Q: What does r2SCAN+rVV10 give for the reaction O-H* + MoO2Cl2 → O-MoO2Cl* + HCl (first ligand exchange) on 2×1-reconstructed Si(100) with OH and H sharing each dimer and no alternation of the OH side along the row (1.18 nm² cell) (remark: not checked against measurements)?
A: The E_ads before reaction (negative = bound) is -0.95 eV, the energy change on going from the separated reactants to the separated products is -0.21 eV, the E_rxn with the gaseous product still adsorbed, relative to the separated reactants is -0.35 eV and the desorption energy of the volatile product is 0.15 eV.

Task: estimate the ωB97M-V//r2SCAN+rVV10 result for the reaction O-HfCl3* + glycol → O-HfCl2(OCH2CH2OH)* + HCl (co-reactant's ligand exchange; following O-H* + HfCl4 → O-HfCl3* + HCl; the grafted Hf is bonded to one O and one OH of the surface) on alpha-cristobalite SiO2 (101) surface, single silanol coverage 4.9 /nm² (1.63 nm² cell) (remark: not checked against measurements).
Answer: E_ads before reaction (negative = bound) -1.57 eV, energy change on going from the separated reactants to the separated products -0.33 eV, E_rxn at the most stable site found (separated products vs. separated reactants) -0.70 eV, E_rxn with the gaseous product still adsorbed, relative to the separated reactants -0.71 eV and desorption energy of the volatile product 0.37 eV